Task: estimate the HSE06-D3//r²SCAN+rVV10 result for SiCl4 adsorbed on hydroxylated MgO(111), with 13.1 bridging OH per nm² (coverage 1.09 per nm², intact) (remark: not checked against measurements; a bond of the surface opens).
Answer: adsorption energy (negative if bound) -1.05 eV

Q: What does HSE06-D3(BJ)//r²SCAN+rVV10 with a ωB97M-V cluster correction give for the etch step (*N)SiF3 + HF(g) → *NH + SiF4(g) (HF breaking the last Si-N back bond; once the site has reacted with 2 HF) on β-Si3N4(0001) with 6.0 × 10¹⁴ OH/cm² and 6.0 × 10¹⁴ NH/cm² (1.50 nm² cell) (remark: not checked against measurements; the reference surface relaxed to a lower form; the surface is metastable, as it has a lower form)?
A: The adsorption energy before reaction (negative if bound) is -0.61 eV, the reaction energy (from the separated reactants to the separated products) is -0.70 eV, the reaction energy (from the separated reactants to the adsorbed products, before desorption) is -0.97 eV and the desorption energy of the gaseous product is 0.27 eV.

Task: estimate the optB88-vdW//rev-vdW-DF2 result for the reaction CH3NH* → CH3* + NH* on Al/Ir-terminated IrAl(110) (remark: the same calculation in rev-vdW-DF2 missed its lab check; a lower path, on which other bonds change too, may exist).
Answer: activation barrier from the adsorbed reactant 1.96 eV

Q: What does r2SCAN give for interstitial O in amorphous Ga-Zn-O with an Ga/Zn atomic ratio of 1/5 (at a site where it rests at charge 0 as a peroxide ion, with O bonded to Zn at 2.03 Å, Zn at 2.04 Å, Zn at 2.06 Å, and O bonded to Zn at 1.93 Å, Zn at 2.10 Å, Fermi level at the conduction band minimum, against ½O2) (remark: a learned potential made the glass; not checked against measurements, and a related check on crystals missed; a single hole may be bound too weakly; one site in one model)?
A: The formation energy (charge -1) is -0.28 eV.

Task: estimate the r2SCAN result for a-Al2O3/a-In3GaZn2O8 interface with a nearby oxygen vacancy (0.4 Å into the amorphous In3GaZn2O8 from interface 1, total charge 0, reaction: the O vacancy + H2 → 2 H on its cations) (remark: one path at one site in one model; not checked against measurements).
Answer: energy of the initial state relative to the neutral site alone and H2 in the gas 0.32 eV, energy of the transition state relative to the neutral site alone and H2 in the gas 1.06 eV and energy of the final state relative to the neutral site alone and H2 in the gas -0.22 eV

Task: estimate the r²SCAN+rVV10//rev-vdW-DF2 result for SiH3CH3 adsorbed on Mo(110) (remark: the same calculation in rev-vdW-DF2 missed its lab check; some starts fell apart, so it may be short-lived).
Answer: adsorption energy (negative if bound) -2.32 eV and formation energy (against CH4(g), SiH4(g) and H2(g)) -2.06 eV

Q: What does ωB97M-V without VV10//ωB97X-D3(BJ) give for gaseous PtCl4 (name: platinum tetrachloride)?
A: The dipole moment is 0.00 D.

Task: estimate the HSE06 on r²SCAN geometries result for the 3C polytype of SiC (F-43m) with arsenic substituting for 3.12% of the silicon at a dopant density of 1.5×10²¹ cm⁻³ (periodic array of neutral dopants, at the undoped r2SCAN lattice, no spin-orbit coupling) (remark: not checked against measurements).
Answer: shift of the valence band edge on doping (aligned at the host's cores) -0.055 eV, spectral weight kept by the valence band edge 100 %, share of the valence band edge on As 0.6 %, shift of the conduction band edge on doping (aligned at the host's cores) -0.097 eV, spectral weight kept by the conduction band edge 100 % and share of the conduction band edge on As 3.6 %

Q: What does transition-state theory with Eckart tunneling on PBE0-D3(BJ)//ωB97X-D3(BJ) give for the gas-phase reaction HF + cyclo[OSiH2OSiH2] → HOSiH2OSiH2F (second reactant: a molecular model of a siloxane ring of two Si; surface modeled: silica) (remark: not checked against measurements)?
A: The log10 of the rate constant in cm³ molecule⁻¹ s⁻¹ (100 °C, high-pressure limit) is -16.0, the log10 of the rate constant in cm³ molecule⁻¹ s⁻¹ (200 °C, high-pressure limit) is -15.3, the log10 of the rate constant in cm³ molecule⁻¹ s⁻¹ (300 °C, high-pressure limit) is -14.8 and the log10 of the rate constant in cm³ molecule⁻¹ s⁻¹ (400 °C, high-pressure limit) is -14.4.

Q: What does RPBE + dilute-defect thermodynamics give for a Si self-interstitial in OsSi [Pm-3m] (remark: not checked against measurements; a host atom left its site as it relaxed; may not be converged with the cell's size)?
A: The effective formation energy at low temperature (stoichiometric crystal) is 6.35 eV.

Task: estimate the r²SCAN+rVV10 result for a free-standing (001) slab of polar orthorhombic (Pca21) ZrO2 with 6 cation layers (polar axis c, with 1 × (O²⁻ added on the positive face and O²⁻ taken off on the negative face) per 27 Å² cell, faces named by its polarization as cut) (remark: not checked against measurements; the film left that phase as it relaxed, and what it became depends on the search).
Answer: change from the bulk in the spacing between cation layers 1 and 2 (counted from the polarization's positive face) 3.6 %, change from the bulk in the spacing between cation layers 2 and 3 (counted from the polarization's positive face) 3.4 %, change from the bulk in the spacing between cation layers 3 and 4 (counted from the polarization's positive face) 3.5 %, change from the bulk in the spacing between cation layers 4 and 5 (counted from the polarization's positive face) 3.9 % and change from the bulk in the spacing between cation layers 5 and 6 (counted from the polarization's positive face) 4.5 %

Task: estimate the HSE06-D3(BJ)//r²SCAN+rVV10 result for the reaction Si-H* + AlMe2(OiPr) → Si-AlMe(OiPr)* + CH4 (ligand exchange on a hydrogen-ended surface) on H-saturated Si(100)-(2×1) dimer surface, one H per dimer atom (1.18 nm² cell) (remark: not checked against measurements).
Answer: adsorption energy before reaction (negative if bound) -0.67 eV, reaction energy (from the separated reactants to the separated products) -0.97 eV, reaction energy (from the separated reactants to the adsorbed products, before desorption) -1.19 eV and desorption energy of the gaseous product 0.22 eV